Calculated properties

With DFT (r2SCAN), we obtain for Hg2WO4 in C2/c a theoretical Kane energy parameter of the lowest vertical band-to-band transition of 1.71 eV.

Calculations on Cu2O4Y in C2/c with r²SCAN+U yield a theoretical Kane energy parameter of the lowest vertical band-to-band transition of 0.08 eV, a theoretical absorption onset offset E_onset − Eg of 0.07 eV, an optical birefringence at 589 nm of 1.155 and a n at 589 nm of 3.18.

Calculations on Ta2V4O9 in C2/c with r²SCAN+U yield a theoretical Kane energy parameter of the lowest vertical band-to-band transition of 0.00 eV, a theoretical absorption onset offset E_onset − Eg of 0.12 eV, an optical birefringence at 589 nm of 0.461 and a n at 589 nm of 3.03.

Calculations on Ba6O11PtTi2 in Immm with r²SCAN+rVV10 yield a theoretical Kane energy parameter of the lowest vertical band-to-band transition of 0.00 eV.

With r²SCAN+rVV10, we obtain for CdCu2Se3SiTe in Cm a theoretical Kane energy parameter of the lowest vertical band-to-band transition of 3.28 eV.

Calculations on Cu3PO4 in P-3m1 with DFT (r2SCAN) yield a theoretical Kane energy parameter of the lowest vertical band-to-band transition of 0.00 eV.

With DFT (r2SCAN), we obtain for Cs2HgCdF6 in Fm-3m (gap: HSE06, wavelength: 589, thickness: 500) a theoretical Kane energy parameter of the lowest vertical band-to-band transition of 0.00 eV.

Calculations on K2S4U in I4/mmm with DFT (r2SCAN) yield a theoretical Kane energy parameter of the lowest vertical band-to-band transition of 0.00 eV.

Calculations on Cs2Ge3Hf3O16RbSb in Cm (gap: HSE06, wavelength: 589, thickness: 500) with DFT (r2SCAN) yield a theoretical Kane energy parameter of the lowest vertical band-to-band transition of 0.73 eV.

With r²SCAN+rVV10, we obtain for LiZn3AlO8H8Br4Cl2 in P1 a theoretical Kane energy parameter of the lowest vertical band-to-band transition of 0.00 eV.